Compound	Space group	Case	Method	Computed energy gap [eV]
Al5NPAs3	R3m	-	HSE06	0.58
ordered InP0.5As0.5	P-3m1	-	HSE12s	0.00
SrAlB2O6	R-3	same cell size and shape as SrInB2O6	AM05	0.00
Ru5Pt2Si2Ge2	P3m1	at 20 GPa	SCAN	0.00